Calculated properties

Formula & Symmetry & System & Method & Remark & Result \\
\hline
gas-phase dissociation Ni(CO)3(SMe2) → Ni(CO)3 + Me2S & - & - & r²SCAN-D4//ωB97X-D3(BJ) & not checked against measurements & bond dissociation energy at 0 K 1.03 eV \\
substitutional ruthenium on an tungsten site in a-W$_{64}$B$_{20}$N$_{16}$ & - & unweighted average over sites & RPBE on r²SCAN geometries & not checked against measurements; a learned potential made the glass; sites were chosen for an easy hop of the host's atom & defect-pair binding energy with a neighbouring V_W (positive: attractive, negative: repulsive) -0.08 eV; vacancy-mediated migration barrier into an adjacent W vacancy 0.69 eV; vacancy-hop activation energy relative to W self-diffusion (migration barrier difference minus binding energy) 0.01 eV \\
gaseous NHiPr & - & name: isopropylaminyl radical & ωB97M-V//ωB97X-D3(BJ) & - & nitrogen 2p content of the orbital containing the added electron in the relaxed negative ion 84 %; hydrogen 1s content of the orbital containing the added electron in the relaxed negative ion 8 %; root-mean-square radius of the excess electron's orbital at the optimized anion geometry 1.6 angstrom \\
low-density amorphous InGaZnO$_4$ (4.75 g/cm³) with one O atom replaced by N & - & O site originally coordinated by Ga (1.82 Å) and two In (2.15, 2.16 Å), E$_F$ at the CBM, referenced to ½N$_2$ and ½O$_2$ & DD-PBE0 & a learned potential made the glass; not checked against measurements, and a related check on crystals missed; one site in one model & E^f (q = +1) 7.16 eV; E^f (q = -1) 3.27 eV \\
alpha-quartz SiO2 & P3221 & C on Si's site next to a vacancy of O, in its lowest form at each charge & HSE06 & depends on the cell's size; not checked against measurements & relaxation volume (charge state -1, electron reservoir at the VBM) -36.3 Å^3; relaxation volume in charge state -1 with the Fermi level at the conduction band minimum -53.1 Å^3 \\
aluminum arsenide & - & complex formed by substitutional oxygen on the arsenic site and substitutional carbon on the arsenic site, minimum-energy configuration at every charge state & HSE06 & the pair may not be bound; not checked against measurements & CTL (0/-2) referenced to the valence band edge, cell volume changed hydrostatically by -1.5% 1.797 eV; CTL (0/-2) referenced to the valence band edge, cell volume changed hydrostatically by +1.5% 1.828 eV; ε(0/-2) − E$_{VBM}$ at -2% (001) biaxial strain, lowest-energy orientation 1.612 eV; ε(0/-2) − E$_{VBM}$ at +2% (001) biaxial strain, lowest-energy orientation 1.692 eV; defect level E(0/-2) − E$_v$ in the most stable orientation, uniaxially stressed along [110] to -1% strain 1.742 eV; defect level E(0/-2) − E$_v$ in the most stable orientation, uniaxially stressed along [110] to +1% strain 1.790 eV \\
hafnium silicate & I4$_1$/amd, #141 & substitutional aluminum on the silicon site, charge +1, spin 1, about C2 symmetry, nucleus: Al with 4 O at 1.68 to 1.79 Å, part of the defect, 1.79 Å from the atom with the most spin & PBEsol on HSE06 geometries & a lower, rearranged state exists; not a gapped ground state in this method & quadrupole coupling constant C$_Q$(²⁷Al) -16.5 MHz; net spin within the atom's Voronoi cell -0.008 electrons \\
surface-bound Co(CH$_3$CH(CH$_3$)NCHCNCH(CH$_3$)CH$_3$) on CoSi (100), Co/Si-terminated & - & - & RPBE//rev-vdW-DF2 & the same calculation in rev-vdW-DF2 missed its lab check & reaction energy to form it from solid cobalt and gaseous CH$_4$, NH$_3$ and H$_2$ 9.57 eV \\
clean AlN(10-10) & - & gain peak (mostly the wag of NH2 bonded to Al and N) in the infrared difference spectrum (after less before, reacting groups only, field normal to the surface, 20 cm-1 line width) of the step N2H4(g) → N2H3* + H* (at two bonded surface atoms (bare Al and bare N)), A$_{cell}$ = 1.2 nm² & r²SCAN+rVV10 & not checked against measurements; the product may have lower forms & increase in infrared intensity per cell (equivalent single line of the same height) 31 km/mol \\
aqueous cleavage of the B-N bond of B(NH2)(OH)-NHB(NH2)2 (a cluster model of boron nitride) by HF with H3O⁺ & - & associative reaction path, 1 M etchant as a preformed complex, 3 added explicit waters & ωB97M-V/SMD//B3LYP-D4 & this method missed its lab check; probably overstates the barrier, as another protonated group would leave first; rough, as its top isn't a saddle & overall free-energy barrier ΔG‡ (25 °C, largest climb from the reactants or any earlier minimum) 70.4 kJ mol⁻¹; log10 k (Eyring, per bond, k in s⁻¹, 25 °C, 1 M preassociated etchant) 0.5 \\
amorphous mixed oxide of indium, gallium and zinc in the atomic proportions 4:2:3 & - & Zn atom (bonded to 4 O at 1.92 to 2.11 Å), quenched, defect-free, sample ID 4 & HSE06 on r²SCAN geometries & such values missed their lab check; a learned potential made the glass & nuclear quadrupole coupling constant C_Q of ⁶⁷Zn -26.0 MHz \\
gas-phase ion-pair formation e⁻ + InBr3(NHMe2) → InBr3⁻ + HNMe2⁺ + e⁻ & - & - & r²SCAN-D4//ωB97X-D3(BJ) & not checked against measurements & thermochemical onset at 0 K 6.82 eV \\
overlayer of Cl atoms on C49-TiSi$_2$(021) (Si termination, a < c < b) & - & lateral cell area: 1.36 nm² & rev-vdW-DF2 & the surface itself rearranges; at best metastable in rev-vdW-DF2; lies above a mixture of thinner and denser layers in rev-vdW-DF2; may be far too high, as forms that rebuild the surface were set aside & work function of the adsorbate-covered surface at 11.8 per nm² 5.54 eV; average net Bader charge on each adsorbate at 11.8 nm^-2 -0.68 e \\
amorphous In-Zn oxide (In:Zn = 1:3) & - & Zn atom (bonded to 5 O at 1.97 to 2.44 Å), defect-free, quenched sample 2 & r2SCAN & such values missed their lab check; a learned potential made the glass & nuclear quadrupole coupling constant C_Q of ⁶⁷Zn 10.2 MHz; quadrupolar asymmetry parameter η$_Q$ 0.23 \\
rutile (titanium dioxide) & - & substitutional iron on the titanium site, charge 0, spin 2, about D2h symmetry, nucleus: Ti with 6 O at 1.93 to 1.99 Å, 2.9 Å from the atom with the most spin, mean of 2 alike & r²SCAN on HSE06 geometries & - & net spin within the atom's Voronoi cell 0.015 electrons \\
amorphous Al2O3 with 7.2 OH per nm² & - & HfCl4 adsorbed on a full inhibitor layer of (dimethylamino)trimethylsilane (bound by SiMe3(NMe2) + H* → SiC3H9* + C2H7N; 2.7 per nm²), 1.11 nm² cell & optB88-vdW//r²SCAN+rVV10 & not checked against measurements; one patch of a glass that a learned potential made; the slab has a lower form & energy of molecular adsorption, with negative values meaning bound -0.80 eV \\